Calculated properties

Task: estimate the LDA result for tetragonal WCo2Pt in P4/mmm, tetragonal.
Answer: mean Fermi velocity 2.185 10⁵ m/s